{"formula": "La3Mg2SbO9", "sg": "P-3c1", "xc": "r²SCAN", "net spin moment [μB per atom]": 0.0}
{"formula": "OH2Br2Cl", "sg": "P1", "xc": "optB86b-vdW", "net spin moment [μB per atom]": 0.0}
{"formula": "copper nickel fluoride CuNiF5", "sg": "Cc", "xc": "r²SCAN+U", "net spin moment [μB per atom]": 0.0}
{"formula": "AgBi2S3Cl", "sg": "P21/m", "xc": "GGA-PBE", "net spin moment [μB per atom]": 0.0}
{"formula": "La4IrPt3", "sg": "Pmm2", "xc": "r²SCAN", "net spin moment [μB per atom]": 0.0}
{"formula": "zirconium tantalum osmium silicide ZrTaOs2Si2", "sg": "Pmn21", "xc": "r²SCAN", "net spin moment [μB per atom]": 0.0}
{"formula": "radium barium tantalum oxide RaBa3Ta2O9", "sg": "P-6", "xc": "r²SCAN", "net spin moment [μB per atom]": 0.0}
{"formula": "Zr7Be2Te2", "sg": "Imm2", "xc": "r²SCAN", "net spin moment [μB per atom]": 0.0}
{"formula": "Ca2SiTeO6", "sg": "Cmc21", "xc": "r²SCAN", "net spin moment [μB per atom]": 0.0}
{"formula": "Ra2FeTaO6", "sg": "P4/mmm", "xc": "PBE+U", "net spin moment [μB per atom]": 0.0}
{"formula": "tantalum molybdenum boride Ta3MoB8", "sg": "Fmmm", "xc": "r²SCAN", "net spin moment [μB per atom]": 0.0}
{"formula": "strontium nickel carbide SrNi6C2", "sg": "Fd-3m", "xc": "r²SCAN+rVV10", "net spin moment [μB per atom]": 0.0}
{"formula": "lithium calcium antimonide LiCaSb", "sg": "Pnma", "xc": "r²SCAN", "net spin moment [μB per atom]": 0.0}
{"formula": "NHCl4", "sg": "P-1", "xc": "r²SCAN+D4", "net spin moment [μB per atom]": 0.0}
{"formula": "cesium thallium hafnium oxide CsTlHfO3", "sg": "I4mm", "xc": "r²SCAN", "net spin moment [μB per atom]": 0.0}
{"formula": "MnWO4", "sg": "F-43m", "xc": "r²SCAN+U", "net spin moment [μB per atom]": 0.0}